Calculated properties

Q: What does OFR2 give for MgMnFe2N (P4/mmm)?
A: The DOS within ~0.2 eV of EF is 0.772 states/eV per atom, the spin polarisation near the Fermi level is -26.44 % and the largest atomic spin magnetic moment is 1.530 μ_B.

Task: estimate the LDA result for C8H12 (C2/c).
Answer: calculated band-gap energy 5.60 eV

Task: estimate the LDA result for NiAgCu2 (P2/m).
Answer: lowest zone-center optical phonon frequency (negative if imaginary) 74.29 cm^-1

Q: What does mBEEF give for WSn2S2Se4 (P3m1) (at 3 GPa)?
A: The calculated band-gap energy is 0.00 eV.

Q: What does r2SCAN0 give for MgHg3S4 (R3m)?
A: The calculated direct gap Eg,dir is 1.761 eV.

Q: What does vdW-DF give for In2Au4BiSb (Amm2) (+1.6% uniaxial strain along [010])?
A: The DOS within ~0.4 eV of EF is 0.388 states/eV per atom.

Task: estimate the LDA result for PbSnS3 (Cmcm).
Answer: mean atomic volume 22.4 Å³/atom

Q: What does SCAN+rVV10 give for Nb4Cu3Rh (Pmmm) (remark: doubtful: it includes the strain energy of another functional's geometry)?
A: The formation enthalpy is -0.10 eV per atom.

Q: What does SevenNet-l3i5 (machine-learned potential) give for Ba2Zn2GeSn (P-6m2) (-1.5% uniaxial strain along [0001])?
A: The E(ε) − E(0) is 0.569 meV per atom and the tension-positive uniaxial stress is -0.395 GPa.

Q: What does HSE06 give for CaAg2O4 (I41/a)?
A: The calculated direct gap Eg,dir is 2.556 eV.

Q: What does PBEsol+D3(BJ) give for C18H24N2O4 (P-1) (at 2 GPa)?
A: The hole effective mass mh* harmonically averaged over directions is 1.468 m_e.

Q: What does PBEsol give for BaSrH2Br4 (P1) (P1 order with 50% unlike pairs)?
A: The mean atomic volume is 27.3 Å³/atom.

Task: estimate the PBEsol result for SrLaInO4 (I4mm) (remark: without LO-TO splitting).
Answer: highest Γ-point phonon frequency 700 cm^-1

Task: estimate the rev-vdW-DF2 result for LaIr2Ga2 (I4/mmm).
Answer: DOS within ~0.2 eV of EF 0.454 states/eV per atom

Q: What does r²SCAN give for WIrNi2Ge2 (P4mm)?
A: The formation enthalpy is 0.02 eV per atom.

Task: estimate the PBEsol result for CaWO4 (I41/a) (remark: doubtful).
Answer: hole effective mass mh* harmonically averaged over directions 2.079 m_e